Calculated properties

[r2SCAN+rVV10] Mo_5/α-cristobalite SiO2(101), Cl coverage 4.9 per nm² (remark: this method missed its lab check; reactions weren't searched for, so a lower one may exist): relative energy of the surface-bond-cleaving geometry versus the lowest-lying intact geometry = -3.28 eV
[r2SCAN+rVV10] a 6-atom Ni cluster on Ru(0001), with a quarter layer of O in hcp hollows (2×2) (remark: the slab's magnetism may be an artefact; this method missed its lab check; reactions weren't searched for, so a lower one may exist): relative energy of the surface-bond-cleaving geometry versus the lowest-lying intact geometry = -0.83 eV
[r2SCAN+rVV10] Cu6 cluster adsorbed on Si(111) with 1 ML H (H to top Si atom ratio of 1:1) (remark: this method missed its lab check; reactions weren't searched for, so a lower one may exist): relative energy of the surface-bond-cleaving geometry versus the lowest-lying intact geometry = -2.31 eV